Sc2GaAlO6 (Cm)
functional: MACE-MPA-0 (machine-learned potential)
formation energy: -3.05 eV atom⁻¹